DFT results

At the HSE06 level, Cu2TaNbS6 (Pmc21) shows a theoretical Eg^dir of 1.088 eV.
At the r2SCAN+rVV10 level, AlB₂N₂As (Cm) (constrained to the AlB₂N₂P lattice) shows a theoretical Eg^dir of 1.716 eV.
At the PBE level, Bi₄Ti₃O₁₂ (I4/mmm) (starting from orthorhombic Fmmm) shows a theoretical Eg^dir of 2.168 eV.
According to HSE06@PBE, Mg₂HgSeTe₂ (I4̄m2) (ε_biax = +3.6% in the (001) plane, all other strains zero) has a theoretical Eg^dir of 1.410 eV.
At the HSE06@PBE level, cubic Sr₂CdWO₆ (at p = 2 GPa) shows a theoretical Eg^dir of 4.906 eV.
According to HSE06@PBE, GaAl3Se6 (R-3) (remark: doubtful: the step to a band edge, which was taken from another method's bands, may not hold here) has a theoretical Eg^dir of 0.988 eV.
At the PBE level, HfSn3O8 (Cmmm) shows a theoretical Eg^dir of 1.623 eV.
At the HSEsol level, AgScO₂ (R3̄m) (constrained to the AgInO₂ lattice) shows a theoretical Eg^dir of 4.264 eV.